Computed values

## α-cristobalite SiO$_2$(101) with a single-silanol density of 4.9 nm⁻², reaction O-SiHCl(OH)* + H2O → O-SiH(OH)2* + HCl (co-reactant's ligand exchange; following O-H* + SiHCl3 → O-SiHCl2* + HCl and then O-SiHCl2* + H2O → O-SiHCl(OH)* + HCl; the grafted Si is bonded to one O of the surface), 1.63 nm² surface cell
transition-state theory on r2SCAN+rVV10 results
remark: this method missed its lab check on barriers; a higher saddle may lie on the way
log10 of the reaction rate per free site (s⁻¹) from the gas phase at 1 Torr and 100 °C: -3.6
log10 of the reaction rate per free site (s⁻¹) from the gas phase at 1 Torr and 200 °C: -2.6
log10 of the reaction rate per free site (s⁻¹) from the gas phase at 1 Torr and 300 °C: -2.0
log10 of the reaction rate per free site (s⁻¹) from the gas phase at 1 Torr and 400 °C: -1.5
log10(k/s⁻¹) from the adsorbed state at 100 °C: -2.2
log10(k/s⁻¹) from the adsorbed state at 200 °C: 0.7